We ran r²SCAN+rVV10//rev-vdW-DF2 on the reaction NiCp(NO)* → Ni(Cp)* + NO* on Ni-terminated δ-Ni2Si(100) (axes b < a < c) (remark: the same calculation in rev-vdW-DF2 missed its lab check) and found that its activation barrier from the adsorbed reactant is 0.67 eV and its energy of the transition state relative to the gas-phase reactant is -2.60 eV.
When a surface Si atom (bonded to 3 Si, and to C of the adsorbate; 0.5 Å below the adsorbate-free surface's top heavy atom) beside intact adsorbed W(CO)6 on clean Si(100)-p(2×2) with buckled dimers (adsorption density 0.85 nm⁻²) is calculated with PBEsol ΔSCF on r²SCAN+rVV10 geometries (remark: its lab check passed, but had no case like this; at best metastable, as a reacted form is lower), the core-level Si 2p3/2 binding energy (from the vacuum level of the adsorbate-free surface, calibrated to one measured line) is 104.35 eV and the core-level Si 2p3/2 binding-energy shift (relative to the substrate's own line) is 0.01 eV.
We ran PBEsol on interstitial N at the Σ11 (113)[1-10] symmetric tilt grain boundary in L12 Al3Sc (areal solute density 0.9 atoms/nm²) (remark: not checked against measurements) and found that its segregation energy from the same sort of site in bulk Al3Sc (negative if bound) (most stable site) is -0.56 eV.
We ran r²SCAN-D4//ωB97X-D3(BJ) on the H₂NS + NH₂ dissociation channel of the isolated S(NH₂)₂ molecule (remark: not checked against measurements) and found that its bond dissociation energy at 0 K is 2.33 eV.
We ran PBE0-D3(BJ)//ωB97X-D3(BJ) on the gas-phase protolysis Ru(EtCp)(dmpd) + CH3OH → Ru(CH3O)(dmpd) + EtCpH (EtCpH: 1-ethylcyclopentadiene, dmpd: 2,4-dimethylpentadienyl) (remark: the same calculation in ωB97M-V missed its lab check on activation energies; the saddle lies below the separated products) and found that its activation enthalpy at 298 K (from separated reactants, singlet path) is 151.6 kJ/mol.
We ran LAK with a full core hole on r²SCAN geometries on an O atom (neighbours Ga at 1.91 Å (which has 5 O), Zn at 2.00 Å (4 O), In at 2.08 Å (5 O), Zn at 2.27 Å (5 O)) in amorphous InGaZnO_x (In/Ga/Zn molar ratio 1/2/1) (defect-free quenched configuration #3, spectral broadening 1 eV, measured ZnO peak used as the energy calibration standard) (remark: not checked against measurements; a learned potential made the glass) and found that its peak cross-section of the O K-edge absorption (the only peak) is 1.22 Mb.
When an O atom (bonded to 3 Ga; to 1 In and 2 Ga without the defect; 3.70 Å from the defect) at an O vacancy holding one H (charge -1; as H on metal; the missing O was bonded to 3 In and 1 Ga; nearest metals Ga at 1.5 Å, Zn at 1.9 Å, Ga at 2.2 Å, Zn at 3.2 Å and Ga at 3.3 Å) in InGaZnO₄ in the amorphous phase is calculated with HSE06 on r²SCAN geometries (remark: such values missed their lab check; a learned potential made the glass; metals trap two of the electrons, and in HSE06 such forms are almost never as stable as charge +1), the quadrupole coupling C_Q of ¹⁷O is 4.65 MHz.
We ran PBEsol ΔSCF on r²SCAN+rVV10 geometries on a C atom (bonded to 3 H and C; one of 2 alike) of intact adsorbed AlMe2(OiPr) on hydroxylated α-Al2O3(0001), with 15.3 bridging OH per nm² (coverage 0.73 per nm²) (remark: not checked against measurements) and found that its core-level C 1s binding-energy shift (relative to C bonded to 3 H and C in gaseous AlMe2(OiPr)) is -1.37 eV.